DFT results

[SevenNet-l3i5 (machine-learned potential)] RuNi2Cu2 (C2/m), (001) surface, 8.1 Å film: specific surface energy = 1.82 J m⁻²
[DFT (PBEsol)] hexagonal TaSi₂ (0001) surface, 6.6-Å-thick slab (remark: doubtful: it includes the strain energy of another functional's geometry): specific surface energy = 2.61 J m⁻²
[DFT (PBEsol)] Mo (Im-3m), (110) surface, 6.6 Å film (remark: doubtful: it includes the strain energy of another functional's geometry): specific surface energy = 3.25 J m⁻²; vs experiment: Mo (Im-3m): mean surface energy 1.96 J/m² (at melting point)
[PET-MAD-S 1.6 (machine-learned potential)] InAuPdSn (11-20) surface (P3m1), 8.4-Å-thick slab: specific surface energy = 0.91 J m⁻²
[DFT (PBE)] WC-type TaN (11-20) surface, 4.4-Å-thick slab (remark: doubtful: it includes the strain energy of another functional's geometry): specific surface energy = 3.19 J m⁻²
[PET-OMAD-S (machine-learned potential)] B1 LaAs (110) surface, 11.0-Å-thick slab: specific surface energy = 0.91 J m⁻²
[PBE+D3(BJ)] β-NaFeO2-type MgSiN₂ (010) surface, 16.2-Å-thick slab (remark: doubtful: it includes the strain energy of another functional's geometry): specific surface energy = 2.43 J m⁻²
[r2SCAN+SOC] zinc-blende TlBi (110) surface, 9.7-Å-thick slab (remark: doubtful: it includes the strain energy of another functional's geometry): specific surface energy = 0.24 J m⁻²
[PET-MAD-S 1.6 (machine-learned potential)] PtGeSe (100) surface (Pca2₁), 9.0-Å-thick slab: specific surface energy = 1.03 J m⁻²
[DFT (PBE)] B1 InN (001) surface, 4.7-Å-thick slab: specific surface energy = 0.73 J m⁻²
[DFT (r2SCAN)] TaWN2 (Pmn21), (100) surface, 7.6 Å film (remark: doubtful: it includes the strain energy of another functional's geometry): specific surface energy = 1.46 J m⁻²
[DFT (PBE)] hcp Sc (10-10) surface (P6₃/mmc), 5.7-Å-thick slab (remark: doubtful: it includes the strain energy of another functional's geometry): specific surface energy = 1.14 J m⁻²
[LAK] Pb₃S₂Se (11-20) surface (P-3m1), 6.3-Å-thick slab (remark: doubtful: it includes the strain energy of another functional's geometry): specific surface energy = 0.57 J m⁻²
[SevenNet-l3i5 (machine-learned potential)] AuCu₃Sn₄ (10-10) surface (P-3m1), 7.2-Å-thick slab: specific surface energy = 0.50 J m⁻²
[DFT (PBE)] Nb2O5 (Pmmn), (010) surface, 6.5 Å film: specific surface energy = 0.60 J m⁻²
[PET-OMat-S (machine-learned potential)] PdNiIn₃ (11-20) surface (P3m1), 6.7-Å-thick slab: specific surface energy = 0.77 J m⁻²
[PET-OMat-S (machine-learned potential)] KFe₂As₂ (101) surface (I4/mmm), 3.6-Å-thick slab: specific surface energy = 0.78 J m⁻²
[DFT (PBEsol)] Pb₃Sn₂SeTe₄ (100) surface (I4mm), 4.5-Å-thick slab: specific surface energy = 0.25 J m⁻²
[DFT (PBEsol)] β-tin Si (I41/amd), (001) surface, 6.6 Å film: specific surface energy = 1.13 J m⁻²; vs experiment: Si (Fd-3m): surface energy 1.23 J/m² ({111} implied)
[DFT (PBE)] monoclinic GaAlO₃ (110) surface, 5.8-Å-thick slab (remark: doubtful: it includes the strain energy of another functional's geometry): specific surface energy = 1.21 J m⁻²
[DFT (PBE)] Li₂GeO₃ (110) surface (Cmc2₁), 14.3-Å-thick slab (remark: doubtful: it includes the strain energy of another functional's geometry): specific surface energy = 0.84 J m⁻²
[PET-OMat-S+D3(BJ) (machine-learned potential)] ordered Ta₀.₅Nb₀.₅P (100) surface (Imm2), 5.0-Å-thick slab: specific surface energy = 3.29 J m⁻²
[DFT (PBE)] ScCd₃ (0001) surface (P6₃/mmc), 7.4-Å-thick slab: specific surface energy = 0.78 J m⁻²
[DFT (PBE)] theta-Al₂O₃ (100) surface, 11.6-Å-thick slab: specific surface energy = 0.61 J m⁻²; vs experiment: Al2O3 (phase not stated): mean surface energy 0.905 J/m² (polycrystal)